Calculated properties

We ran BEEF-vdW on rev-vdW-DF2 geometries on an ordered monolayer of the alcohol C4H10O (R-OH → RO* + ½ H2, R = butyl) on bare Cu(100) (5.26 molecules per nm², 2 per cell) (remark: this kind of calculation missed its lab check; such changes were mostly too negative) and found that its overlayer-induced change in work function ΔW is -1.13 eV.

When a Cl atom (bonded to 3 Mo of the surface) of reacted SiH3Cl (split into SiH2 (on Mo), H (on Mo) and Cl (on Mo)) on bare (110)-oriented molybdenum surface (coverage 0.89 per nm²) is calculated with r2SCAN ΔSCF on r2SCAN+rVV10 geometries (remark: not checked against measurements; other products may be lower), the Cl 2p3/2 BE shift (after adding the work function of the surface without adsorbates, reference: Cl attached to Si in SiH3Cl vapor) is -2.26 eV, the Cl 2p3/2 BE shift, initial-state part (adsorbate-free surface WF added, reference: Cl bonded to Si in gas-phase SiH3Cl) is 1.25 eV and the Cl 2p3/2 BE shift due to final-state effects, referenced to Cl bound to Si in SiH3Cl vapor (WF of the adsorbate-free surface added to the BE) is -3.51 eV.

When a surface Hf atom (bonded to 6 O; 0.8 Å below the adsorbate-free surface's top heavy atom) beside intact adsorbed H2O2 on clean monoclinic HfO2(001) slab (coverage 0.95 per nm²) is calculated with r2SCAN ΔSCF on r2SCAN+rVV10 geometries (remark: its lab check passed, but had no case like this; the surface is metastable, as it has a lower form; its calibration, in a metal, may not carry over; at best metastable, as a reacted form is lower; a bond of the surface opens; less sure for a transition metal in a compound), the BE(Hf 4f7/2) relative to E_vac of the surface prior to adsorption (single-line experimental calibration) is 22.03 eV.

We ran PBE0-D3(BJ)/SMD//B3LYP-D4 on the breaking of the Ge-Si bond in a cluster model of SiGe, GeH2(SiH3)-SiH3, by HF with H3O⁺ participation in the aqueous phase (3 further explicit waters, etchant at 1 mol/L, its parts already together, dissociative path) (remark: this method missed its lab check; the change with temperature is unreliable; ωB97M-V's barriers for Ge and SiGe are far above those from measured etch rates) and found that its log10 of the per-bond transition state theory rate in s⁻¹ at 80 °C with 1 M preformed etchant complex is -15.9.

We ran r2SCAN on HSE06 geometries on the Na-Na pair (Na_Mg–Na_Mg) in MgO (charge -1, spin 1/2, about C2v symmetry, nucleus: Mg with 6 O at 2.07 to 2.19 Å, 4.49 Å from the atom with the most spin, mean of 2 alike) (remark: HSE06, which gave the structure, may spread the hole too far; the isotropic part lacks core polarization) and found that its ²⁵Mg Fermi contact term a_iso is 0.92 MHz and its anisotropic ²⁵Mg hyperfine coupling constant b (A∥ = a + 2b) is -0.18 MHz.

When the reaction Ta(CH3O)5(NH2)* → Ta(CH3O)5(NH)* + H* on N-terminated ε-TaN(10-11) is calculated with harmonic transition-state theory on rev-vdW-DF2 (remark: this method missed its lab check on barriers), the log10 of the forward rate constant in s⁻¹ at 200 °C is 1.6, the log10 of the forward rate constant in s⁻¹ at 300 °C is 3.6, the log10 of the forward rate constant in s⁻¹ at 400 °C is 5.0 and the log10(k_rev/s⁻¹) at 300 °C, per site at unit coverages is -13.9.

We ran HSE06 hybrid DFT on the Ni-Ga pair (Ni_i–Ga_Si) in Si (charge 0, spin 1/2, about Cs symmetry, nucleus: Si with 4 Si at 2.34 to 2.36 Å, 4.51 Å from the atom with the most spin, mean of 2 alike) (remark: the isotropic part lacks core polarization) and found that its isotropic hyperfine interaction with the ²⁹Si nucleus is -16.0 MHz and its ²⁹Si anisotropic hyperfine parameter b (with A∥ = a + 2b) is -3.11 MHz.

When the reaction Si2Cl6* → SiCl2SiCl3* + Cl* on Si-terminated TaSi2(10-12) precovered with 6.5 CH3O per nm² (1.53 nm² cell) is calculated with optB88-vdW//rev-vdW-DF2 (remark: the same calculation in rev-vdW-DF2 missed its lab check on clean surfaces' barriers; the surface itself rearranges; the barrier may be too low, as DFT didn't follow the whole path), the transition-state energy relative to the adsorbed reactant is 1.14 eV and the apparent activation energy relative to the gas-phase reactant is 0.56 eV.

We ran r2SCAN+rVV10 on the etch step (*N)HfF3 + HCl(g) → *NH + HfClF3(g) (HCl breaking the last Hf-N back bond; once the site has reacted with 2 HF; Hf in place of the reacting Si atom; the site also has a dative bond to *NH2) on β-Si3N4(0001) with 6.0 × 10^14 cm⁻² NH2 and 6.0 × 10^14 cm⁻² NH (1.50 nm² cell) (remark: not checked against measurements; a proton is already shared or passed in the adsorbed state) and found that its ΔE_ads before reaction (negative if bound) is -1.12 eV.

When the gas-phase abstraction Ru(CH3)Cp(CO)2 + NH2 → Ru(CH2)Cp(CO)2 + NH3 is calculated with transition-state theory with Eckart tunneling on r2SCAN-D4//ωB97X-D3(BJ) (remark: not checked against measurements), the log₁₀ of the rate coefficient in cm³ molecule⁻¹ s⁻¹ at 100 °C in the high-pressure limit is -13.1, the log₁₀ of the rate coefficient in cm³ molecule⁻¹ s⁻¹ at 200 °C in the high-pressure limit is -13.1, the log₁₀ of the rate coefficient in cm³ molecule⁻¹ s⁻¹ at 300 °C in the high-pressure limit is -13.1 and the log₁₀ of the rate coefficient in cm³ molecule⁻¹ s⁻¹ at 400 °C in the high-pressure limit is -13.1.

We ran r2SCAN+rVV10 on a surface W atom (bonded to 10 W, and to F of the adsorbate; level with the adsorbate-free surface's top heavy atom; one of 5 alike) beside reacted SF4 (split into S (on W) and 4 × F (on W)) on bare (110)-oriented tungsten surface (coverage 0.88 per nm²) (remark: other products may be lower) and found that its shortest W–W bond is 2.60 Å, its largest bond length d(W–W) is 3.22 Å and its substrate–adsorbate bond distance d(W–F) is 2.11 Å.

When the gas-phase insertion reaction of SiCl2 with Pt(CH3)2(CO)2 giving Pt(SiCl2CH3)(CH3)(CO)2 is calculated with transition-state theory with Eckart tunneling on r2SCAN-D4//ωB97X-D3(BJ) (remark: the same calculation in ωB97M-V missed its lab check on rates; overstated, as the saddle lies below the reactants; may be far slower at low pressure), the log₁₀ of the rate coefficient in cm³ molecule⁻¹ s⁻¹ at 100 °C in the high-pressure limit is -11.2, the log₁₀ of the rate coefficient in cm³ molecule⁻¹ s⁻¹ at 200 °C in the high-pressure limit is -12.1, the log₁₀ of the rate coefficient in cm³ molecule⁻¹ s⁻¹ at 300 °C in the high-pressure limit is -12.7 and the log₁₀ of the rate coefficient in cm³ molecule⁻¹ s⁻¹ at 400 °C in the high-pressure limit is -13.1.

We ran HISS on V_O in a-In-Ga-Zn-O (In:Ga:Zn = 3:2:1) (remark: a learned potential made the glass; not checked against measurements; some of its traps are shallow in r2SCAN, and may ionise in a larger cell; at some sites another trap is over 1 eV lower) and found that its site-to-site variation (standard deviation) of the +2/0 level, after any energetically favorable hop at each charge is 0.29 eV.

When the gas-phase protolytic release of cyclopentadiene from CpRu(CO)2Et by HBr, leaving Ru(C2H5)Br(CO)2 is calculated with transition-state theory with Eckart tunneling on PW6B95-D3(BJ)//ωB97X-D3(BJ) (remark: the same calculation in ωB97M-V missed its lab check on rates), the log₁₀ of the rate coefficient in cm³ molecule⁻¹ s⁻¹ at 100 °C in the high-pressure limit is -30.1, the log₁₀ of the rate coefficient in cm³ molecule⁻¹ s⁻¹ at 200 °C in the high-pressure limit is -26.7, the log₁₀ of the rate coefficient in cm³ molecule⁻¹ s⁻¹ at 300 °C in the high-pressure limit is -24.4 and the log₁₀ of the rate coefficient in cm³ molecule⁻¹ s⁻¹ at 400 °C in the high-pressure limit is -22.8.

When Hf/N-terminated HfN(100) with adsorbed H2O is calculated with optB88-vdW//rev-vdW-DF2 (remark: the same calculation in rev-vdW-DF2 missed its lab check on binding energies), the adsorption free energy in the harmonic approximation at 200 °C and 10 Pa is 0.24 eV, the adsorption free energy in the harmonic approximation at 300 °C and 10 Pa is 0.45 eV and the adsorption free energy in the harmonic approximation at 400 °C and 10 Pa is 0.66 eV.

When B on W's site in amorphous Ta40W35Si25 (mean over sites) is calculated with r2SCAN meta-GGA (remark: a learned potential made the glass), the electrons lost by B according to Bader charge analysis is -1.27 e, the B Bader volume is 11.7 Å3, the local magnetic moment of B is 0 Bohr magnetons and the minimum interatomic distance to B is 2.24 Å.

We ran transition-state theory on PBEsol with r2SCAN+rVV10's prefactor on an isolated Cu adatom on Al(111) under 1.5% biaxial compressive strain (remark: not checked against measurements; only a scale, as the barrier is under 3 kT) and found that its surface-diffusion hop rate per path, lowest-barrier direction, 25 °C is 8.7e+11 s⁻¹, its surface-diffusion hop rate per path, lowest-barrier direction, 100 °C is 1.1e+12 s⁻¹, its surface-diffusion hop rate per path, lowest-barrier direction, 250 °C is 1.3e+12 s⁻¹ and its surface-diffusion hop rate per path, lowest-barrier direction, 400 °C is 1.5e+12 s⁻¹.

When a surface Pd atom (bonded to H and 9 Pd; level with the adsorbate-free surface's top heavy atom; one of 6 alike) beside reacted SiH4 (split into SiH (on Pd) and 3 × H (on Pd)) on bare (111)-oriented palladium surface (coverage 0.95 per nm²) is calculated with r2SCAN ΔSCF on r2SCAN+rVV10 geometries (remark: its lab check passed, but had no case like this; other products may be lower), the Pd 3d5/2 core-level binding energy (CLBE, Fermi-level reference, aligned to one measured peak) is 335.13 eV, the binding energy offset of the palladium 3d5/2 photoemission peak from the substrate's own peak is 0.04 eV, the initial-state contribution to the Pd 3d5/2 core-level shift relative to the substrate peak is -0.25 eV and the ΔBE_final(Pd 3d5/2) vs. substrate peak is 0.29 eV.

We ran ωB97M-V//ωB97X-D3(BJ) on gaseous YH(OiPr)2 (name: hydridodiisopropoxoyttrium) and found that its energy change on relaxation and rearrangement of the cation after vertical ionization is -1.95 eV and its energy change of the anion on relaxation from the neutral geometry is -0.25 eV.

When AlSb (F-43m) with Se on 6.25% of the Sb sites (1.1×10²¹ cm⁻³) (periodic array of neutral dopants, at the undoped r2SCAN+rVV10 lattice, no spin-orbit coupling) is calculated with r2SCAN meta-GGA (remark: not checked against measurements; the mass is rough, as the band is strongly mixed), the doped-to-undoped band velocity ratio at the Fermi surface, corrected for supercell band folding is 0.92.

We ran RPBE on r2SCAN+rVV10 geometries on 1T-HfS2 monolayer, free-standing, with adjacent upper-face and lower-face S vacancies at minimum separation and one Zn atom (remark: the same calculation in r2SCAN+rVV10 missed its lab check) and found that its E_bind at the most favourable binding site, free-atom reference, positive when bound is 0.49 eV and its energy relative to an adatom on the pristine sheet at its deepest site is -0.64 eV.

We ran PBEsol on HSE06 geometries on an Au-on-Si substitution in zinc-blende SiGe [F-43m] (an ordered alloy, charge +1, spin 1, about C1 symmetry, nucleus: Si with 4 Ge at 2.38 to 2.41 Å, 3.96 Å from the atom with the most spin, mean of 2 alike) (remark: the ground state is unsure; the isotropic part lacks core polarization) and found that its isotropic hyperfine interaction with the ²⁹Si nucleus is -5.43 MHz and its ²⁹Si anisotropic hyperfine parameter b (with A∥ = a + 2b) is -1.82 MHz.

When the F-Si pair (F_i–Si_C) in 4H-SiC [P6_3mc] (4H polytype, charge 0, spin 1/2, on the hexagonal site of C, about Cs symmetry, nucleus: F with 4 Si at 1.90 to 2.07 Å, part of the defect, 1.9 Å from the atom with the most spin) is calculated with PBEsol on HSE06 geometries (remark: this charge is never the stable one), the integrated spin magnetization in the atom's Voronoi volume is 0.068 electrons.

When CH2OH(ad) on a Rh(111) slab preloaded with 1.9 acac ligands per nm² (1.57 nm² cell, acac: acetylacetonate) is calculated with rev-vdW-DF2 (remark: this method missed its lab check on clean surfaces), the formation energy referenced to gas-phase CH4, H2O and H2 is 0.81 eV.

We ran RPBE on rescaled r2SCAN geometries on P trapped at a vacancy of Al in AuAl2 [Fm-3m] (P next to 4 Au and 6 Al, including the vacancy's formation, P taken from P2 gas, removed Al referred to the pure element) (remark: not checked against measurements) and found that its heat of solution without zero-point correction is 0.71 eV and its zero-point-corrected dissolution energy (zero-point term from r²SCAN) is 0.73 eV.

We ran r2SCAN meta-GGA on an O atom (bonded to 2 Ga and 1 Zn; 3.78 Å from the defect) at an O vacancy (charge +2; the missing O was bonded to 1 In and 3 Zn; nearest metals Zn at 2.0 Å, Zn at 2.0 Å, In at 2.4 Å, Zn at 2.5 Å and Zn at 2.9 Å) in amorphous mixed oxide of indium, gallium and zinc in the atomic proportions 1:3:6 (remark: not checked against measurements; a learned potential made the glass; without the cell's charged background, about 0.2 eV higher per unit of positive charge; with the core hole its sign may differ) and found that its initial-state ΔBE(O 1s) vs. the O mean in the defect-free film is -0.37 eV and its initial-state O 1s core-level binding energy shift relative to the same atom in the defect-free structure is -0.19 eV.

We ran HSE06 on r2SCAN geometries on an O atom (bonded to 2 In and 1 Ga; 3.78 Å from the defect) at interstitial H (charge -1; as a hydroxyl; nearest metals In at 2.6 Å, In at 2.6 Å, Ga at 2.8 Å, Ga at 2.9 Å and In at 2.9 Å) in non-crystalline In-Ga oxide of metal composition In:Ga = 2:1 (remark: such values missed their lab check; a learned potential made the glass; it may ionize in a larger cell; metals trap two of the electrons, and in HSE06 such forms are almost never as stable as charge +1; includes a lasting rearrangement of the glass) and found that its ¹⁷O quadrupolar coupling constant C_Q is 5.33 MHz.

When gaseous Mg(NH2)(NHtBu) (name: amido(tert-butylamido)magnesium) is calculated with G0W0@ωB97X-D3(BJ)//ωB97X-D3(BJ), the vertical ionization energy from occupied level 1 (counted from the HOMO, degenerate levels as one) is 8.0 eV.

When subsurface interstitial F in stepped Ir(211) (the most weakly bound atom of an adsorbed layer of 5.5 F atoms/nm² (4 per cell), with the others left on the surface, most stable site up to 2.15 Å deep) is calculated with BEEF-vdW on rescaled rev-vdW-DF2 geometries (remark: the same calculation in rev-vdW-DF2 missed its lab check on pure metals; a host atom moved far off its site; metastable, as a structure with a displaced host atom lies lower), the relative energy vs. surface F is 4.66 eV.

When the Zr_Ir defect 0.8 Å beneath the Si-terminated (011) surface of IrSi (axes b < a < c) is calculated with rev-vdW-DF2 (remark: this method missed its lab check on pure metals; reference state: a whole plane shifted sideways, so it may depend on the slab's size), the segregation energy relative to the equivalent site 3.5 Å below the surface (negative if this site is favored) is -0.06 eV.

We ran r2SCAN meta-GGA on an added Ge atom in NbC [Fm-3m] (having taken the site of one C, which it pushed off) and found that its QTAIM atomic charge q(Ge) is -0.54 e, its magnetic moment on the Ge atom is 0 Bohr magnetons, its trace of the relaxation volume tensor is 21.7 Å3, its shortest Ge-C interatomic distance is 1.93 Å and its shortest Ge-Nb interatomic distance is 2.48 Å.

When an In-on-Hf substitution in HfC [Fm-3m] is calculated with r2SCAN meta-GGA (remark: not checked against measurements), the In impurity formation energy, referenced to bulk In and bulk Hf is 6.25 eV.